DFT results

Ca2SnSiO6 [C2/m] | PBEsol (remark: doubtful: the cell and its end members may not have kept one structure) | energy of mixing from CaSnO3 and CaSiO3 in the Cmcm structure 44.42 meV/atom